PBEsol on HSE06 geometries gives the Zn_Si–Co_i center in Si (charge 0, spin 1/2, about Cs symmetry, nucleus: Zn with 4 Si at 2.29 to 2.60 Å and 1 Co at 2.40 Å, part of the defect, 2.4 Å from the atom with the most spin) (remark: the ground state is unsure; may be spin-contaminated) a local spin population from Voronoi analysis of 0.047 electrons. PBEsol on HSE06 geometries gives the Al_Si–Mg_Si center in 4H-SiC (space group P63mc, No. 186) (4H polytype, charge -1, spin 1, on the hexagonal site of Si and the quasi-cubic site of Si, about Cs symmetry, nucleus: Si with 4 C at 1.85 to 1.89 Å, 3.84 Å from the atom with the most spin, mean of 2 alike) a local spin population from Voronoi analysis of 0.009 electrons. PBEsol on HSE06 geometries gives the Sr_Hf–Ta_Hf center in monoclinic HfO2 (space group P21/c, No. 14) (charge 0, spin 1/2, about C1 symmetry, nucleus: Hf with 7 O at 2.03 to 2.27 Å, 3.89 Å from the atom with the most spin) a local spin population from Voronoi analysis of 0.007 electrons. r2SCAN on HSE06 geometries predicts that the Zn_Y defect in cubic Y2O3 (space group Ia-3, No. 206) (charge 0, spin 1/2, on the Y site with 6 O at a mean 2.28 Å, about C1 symmetry, nucleus: Y with 6 O at 2.23 to 2.37 Å, 2.37 Å from the atom with the most spin) (remark: a lower, rearranged state exists) has a local spin population from Voronoi analysis of -0.007 electrons. PBEsol on HSE06 geometries gives the Al_Zr–F_O center in ordered Hf0.5Zr0.5O2 (space group Pc, No. 7) (polar orthorhombic phase, Hf and Zr in alternate (001) planes, charge +1, spin 1/2, on the O site with 2 Hf and 1 Zr at a mean 2.11 Å, about C1 symmetry, nucleus: F with 2 Hf at 2.11 to 2.26 Å and 1 Al at 2.29 Å, part of the defect, 2.92 Å from the atom with the most spin) (remark: a lower, rearranged state exists) a local spin population from Voronoi analysis of -0.001 electrons. DD-PBE0 on HSE06 geometries predicts that the Si_Ga–v_P center in GaP (charge +1, spin 1/2, about Cs symmetry, nucleus: Si with 3 P at 2.29 Å, part of the defect and with the most spin) (remark: this charge is never the stable one) has a local spin population from Voronoi analysis of 0.355 electrons. r2SCAN on HSE06 geometries predicts that the Y_Zr–H_i center in monoclinic ZrO2 (charge +1, spin 1/2, about C1 symmetry, nucleus: O with 2 Zr at 2.03 to 2.10 Å and 1 Y at 2.16 Å, 2.74 Å from the atom with the most spin) (remark: a lower, rearranged state exists) has a local spin population from Voronoi analysis of 0.016 electrons. DD-PBE0 on HSE06 geometries predicts that the S_N–Ti_Al center in AlN (charge +1, spin 1/2, about Cs symmetry, nucleus: Al with 4 N at 1.85 to 1.94 Å, 2.72 Å from the atom with the most spin) has a local spin population from Voronoi analysis of 0.006 electrons.